Ti$_{6}$MoRh$_{5}$ (space group Cmmm, #65), (132) facet / r2SCAN meta-GGA / E$_{vac}$ − E$_{F}$: 4.4 eV
Zr$_{2}$TaSi$_{2}$ (space group P4/mbm, #127), (221) facet / r2SCAN meta-GGA / E$_{vac}$ − E$_{F}$: 4.0 eV
La$_{2}$Cu$_{2}$Ag (space group P4/mbm, #127), (211) facet / r2SCAN meta-GGA / E$_{vac}$ − E$_{F}$: 3.0 eV
Ho$_{3}$Tl$_{5}$ (space group Cmcm, #63), (310) facet / r2SCAN meta-GGA / E$_{vac}$ − E$_{F}$: 3.8 eV
TiAg$_{3}$ (space group Pmmn, #59), (121) facet / r2SCAN meta-GGA / E$_{vac}$ − E$_{F}$: 4.1 eV
Th$_{5}$Ge$_{4}$Se (space group Immm, #71), (105) facet / r²SCAN+rVV10 / E$_{vac}$ − E$_{F}$: 3.5 eV
HgGeSe (space group P2$_{1}$/m, #11), (100) facet / r²SCAN+rVV10 / E$_{vac}$ − E$_{F}$: 4.3 eV
Rh$_{2}$InGa (space group P4/mmm, #123), (110) facet / DFT (PBEsol) / E$_{vac}$ − E$_{F}$: 4.7 eV
L12 AgAu$_{3}$ (space group Pm$\bar{3}$m, #221), (221) facet / r2SCAN meta-GGA / E$_{vac}$ − E$_{F}$: 4.8 eV
Zr$_{2}$GeN (space group P6$_{3}$/mmc, #194), (10$\bar{1}$0) facet / DFT (PBEsol) / E$_{vac}$ − E$_{F}$: 3.4 eV
Y$_{3}$Pt$_{2}$Ga$_{9}$ (space group Immm, #71), (112) facet / r2SCAN meta-GGA / E$_{vac}$ − E$_{F}$: 3.8 eV
Zr$_{5}$In$_{2}$C$_{3}$ (space group R$\bar{3}$m, #166), (01$\bar{1}$8) facet / r2SCAN meta-GGA / E$_{vac}$ − E$_{F}$: 3.2 eV
beta-V$_{2}$O(PO$_{4}$) (space group I4$_{1}$/amd, #141), (102) facet / r2SCAN meta-GGA / E$_{vac}$ − E$_{F}$: 4.3 eV
CaLaIn (space group P6$_{3}$/mmc, #194), (11$\bar{2}$3) facet / r2SCAN meta-GGA / E$_{vac}$ − E$_{F}$: 2.9 eV
Ni$_{2}$GeSi (space group P2$_{1}$/m, #11), (10$\bar{1}$) facet, NSP calculation / r²SCAN+rVV10 / E$_{vac}$ − E$_{F}$: 5.0 eV
epsilon-Ti$_{2}$N (space group P4$_{2}$/mnm, #136), (110) facet / r2SCAN meta-GGA / E$_{vac}$ − E$_{F}$: 3.6 eV